* amorphous In-Ga-Zn oxide (In:Ga:Zn = 3:1:2), O atom (bonded to 2 In and 1 Ga at 1.86 to 2.13 Å), defect-free, quenched sample 5: r2SCAN (remark: such values missed their lab check; a learned potential made the glass) ¹⁷O QCC (C_Q) 4.62 MHz, η (EFG) 0.42
* low-density amorphous InGaZnO4 (4.75 g/cm³), O atom (bonded to 1 In, 1 Ga and 2 Zn at 1.92 to 2.14 Å), pristine structure from quench run 7: r2SCAN (remark: such values missed their lab check; a learned potential made the glass) ¹⁷O QCC (C_Q) -2.17 MHz, η (EFG) 0.67
* a-InGaZnO (In:Ga:Zn = 1:3:2), O atom (bonded to 3 Ga; 2.84 Å from the defect) at an O vacancy holding two H (charge 0; as two H on metals; the missing O was bonded to 2 Ga and 1 Zn; nearest metals Ga at 1.9 Å, Ga at 2.0 Å, Zn at 2.2 Å, Ga at 3.1 Å and Ga at 3.2 Å): HSE06 on r²SCAN geometries (remark: such values missed their lab check; a learned potential made the glass) ¹⁷O QCC (C_Q) 6.44 MHz
* a-InGaZnO (In:Ga:Zn = 4:2:3), O atom (bonded to 2 In and 2 Zn at 1.95 to 2.26 Å), pristine structure from quench run 2: LAK on r²SCAN geometries (remark: such values missed their lab check; a learned potential made the glass) ¹⁷O QCC (C_Q) -1.79 MHz
* a-InGaZnO (In:Ga:Zn = 3:1:1), O atom (bonded to 3 In and 1 Zn; 3.59 Å from the defect) at an O vacancy (charge +2; the missing O was bonded to 2 In and 2 Zn; nearest metals In at 2.0 Å, Zn at 2.3 Å, Zn at 2.3 Å, In at 3.0 Å and Zn at 3.4 Å): LAK on r²SCAN geometries (remark: such values missed their lab check; a learned potential made the glass; includes a lasting rearrangement of the glass) ¹⁷O QCC (C_Q) 2.06 MHz
* a-GaZnO (Ga:Zn = 2:1), O atom (neighbours Ga at 1.84 Å (which has 4 O), Ga at 1.84 Å (4 O), Zn at 2.05 Å (4 O); 2.13 Å from the defect) at an O vacancy (charge +2; the missing O was bonded to 1 Ga and 2 Zn; nearest metals Ga at 1.9 Å, Zn at 2.9 Å, Ga at 2.9 Å, Zn at 3.0 Å and Zn at 3.1 Å): HSE06 on r²SCAN geometries (remark: such values missed their lab check; a learned potential made the glass) ¹⁷O QCC (C_Q) 4.63 MHz, η (EFG) 0.84
* a-InGaZnO (In:Ga:Zn = 2:1:1), O atom (bonded to 3 In; 3.95 Å from the defect) at an O vacancy (charge 0; the missing O was bonded to 3 In and 1 Zn; nearest metals In at 1.8 Å, In at 2.0 Å, Zn at 2.1 Å, In at 2.6 Å and Ga at 3.3 Å): HSE06 on r²SCAN geometries (remark: such values missed their lab check; a learned potential made the glass) ¹⁷O QCC (C_Q) 4.65 MHz
* a-InGaZnO (In:Ga:Zn = 5:1:6), O atom (bonded to 2 In and 2 Zn; 3.90 Å from the defect) at interstitial H (charge -1; as a hydroxyl; nearest metals In at 2.6 Å, Zn at 2.6 Å, In at 2.7 Å, Zn at 2.7 Å and In at 2.8 Å): HSE06 on r²SCAN geometries (remark: such values missed their lab check; a learned potential made the glass; the structure isn't a minimum in HSE06; it may ionize in a larger cell; metals trap two of the electrons, and in HSE06 such forms are almost never as stable as charge +1) ¹⁷O QCC (C_Q) -2.75 MHz
* a-InGaZnO (In:Ga:Zn = 2:2:1), O atom (bonded to 3 In and 1 Ga; to 2 In and 1 Ga without the defect; 2.56 Å from the defect) at interstitial H (charge -1; as a hydroxyl; nearest metals Ga at 2.4 Å, In at 2.6 Å, In at 2.7 Å, In at 3.2 Å and In at 3.2 Å): r2SCAN (remark: such values missed their lab check; a learned potential made the glass; metals trap two of the electrons, and in HSE06 such forms are almost never as stable as charge +1; includes a lasting rearrangement of the glass; the sign means little, as η is near 1) ¹⁷O QCC (C_Q) -4.80 MHz, η (EFG) 0.96
* a-InGaZnO (In:Ga:Zn = 3:2:1), O atom (bonded to 3 In and 1 Ga; 2.70 Å from the defect) at interstitial H (charge -1; as a hydroxyl; nearest metals Ga at 2.4 Å, Zn at 2.6 Å, In at 2.7 Å, Ga at 2.8 Å and In at 2.9 Å): HSE06 on r²SCAN geometries (remark: such values missed their lab check; a learned potential made the glass; it may ionize in a larger cell; metals trap two of the electrons, and in HSE06 such forms are almost never as stable as charge +1) ¹⁷O QCC (C_Q) -1.48 MHz
* a-InGaZnO (In:Ga:Zn = 1:3:6), O atom (bonded to 1 Ga and 3 Zn; 2.83 Å from the defect) at an O vacancy (charge 0; the missing O was bonded to 2 Ga and 2 Zn; nearest metals Ga at 1.4 Å, Ga at 1.6 Å, Zn at 2.1 Å, Zn at 2.5 Å and Zn at 3.3 Å): LAK on r²SCAN geometries (remark: such values missed their lab check; a learned potential made the glass) ¹⁷O QCC (C_Q) -3.36 MHz
* amorphous In-Zn oxide (In:Zn = 5:1), O atom (bonded to 3 In at 2.05 to 2.08 Å), defect-free, quenched sample 1: r²SCAN with semicore states (remark: such values missed their lab check; a learned potential made the glass) ¹⁷O QCC (C_Q) 6.17 MHz
* a-InGaZnO (In:Ga:Zn = 1:2:1), O atom (bonded to 2 Ga and 1 Zn at 1.86 to 2.06 Å), pristine structure from quench run 1: LAK on r²SCAN geometries (remark: such values missed their lab check; a learned potential made the glass) ¹⁷O QCC (C_Q) 3.51 MHz
* a-InGaZnO (In:Ga:Zn = 2:1:2), O atom (bonded to 2 In and 2 Zn; 2.97 Å from the defect) at an O vacancy (charge 0; the missing O was bonded to 1 In, 1 Ga and 1 Zn; nearest metals Ga at 1.5 Å, Zn at 1.6 Å, In at 2.2 Å, Zn at 3.3 Å and Zn at 3.4 Å): r2SCAN (remark: such values missed their lab check; a learned potential made the glass) ¹⁷O QCC (C_Q) 2.93 MHz, η (EFG) 0.84
* amorphous In-Ga-Zn oxide (In:Ga:Zn = 5:1:3), O atom (bonded to 4 In at 2.15 to 2.30 Å), defect-free, quenched sample 1: r2SCAN (remark: such values missed their lab check; a learned potential made the glass) ¹⁷O QCC (C_Q) 2.64 MHz, η (EFG) 0.32
* a-InGaZnO (In:Ga:Zn = 4:1:1), O atom (bonded to 1 In, 2 Ga and 1 Zn at 1.90 to 2.33 Å), pristine structure from quench run 2: HSE06 on r²SCAN geometries (remark: such values missed their lab check; a learned potential made the glass) ¹⁷O QCC (C_Q) 3.78 MHz
* a-InGaZnO (In:Ga:Zn = 2:3:1), O atom (bonded to 1 In and 2 Ga; 3.50 Å from the defect) at interstitial H (charge -1; as a hydroxyl; nearest metals Ga at 2.3 Å, Ga at 2.4 Å, Ga at 2.5 Å, In at 2.5 Å and In at 2.8 Å): HSE06 on r²SCAN geometries (remark: such values missed their lab check; a learned potential made the glass; it may ionize in a larger cell; metals trap two of the electrons, and in HSE06 such forms are almost never as stable as charge +1; the sign means little, as η is near 1) ¹⁷O QCC (C_Q) 5.51 MHz
* a-InGaO (In:Ga = 3:1), O atom (bonded to 3 In and 1 Ga; 2.77 Å from the defect) at an O vacancy holding one H (charge -1; as H on metal; the missing O was bonded to 1 In and 2 Ga; nearest metals Ga at 1.7 Å, Ga at 1.9 Å, In at 2.0 Å, In at 3.2 Å and Ga at 3.2 Å): HSE06 on r²SCAN geometries (remark: such values missed their lab check; a learned potential made the glass; it may ionize in a larger cell; metals trap two of the electrons, and in HSE06 such forms are almost never as stable as charge +1) ¹⁷O QCC (C_Q) -2.87 MHz
* a-InGaO (In:Ga = 1:5), O atom (bonded to 3 Ga; 3.24 Å from the defect) at interstitial H (charge +1; as a hydroxyl; nearest metals Ga at 2.4 Å, Ga at 2.6 Å, In at 2.7 Å, Ga at 2.9 Å and Ga at 3.6 Å): LAK on r²SCAN geometries (remark: such values missed their lab check; a learned potential made the glass) ¹⁷O QCC (C_Q) 4.01 MHz
* a-InGaZnO (In:Ga:Zn = 2:1:3), O atom (bonded to 3 In and 1 Zn at 1.94 to 2.47 Å), pristine structure from quench run 2: r2SCAN (remark: such values missed their lab check; a learned potential made the glass) ¹⁷O QCC (C_Q) 2.96 MHz, η (EFG) 0.89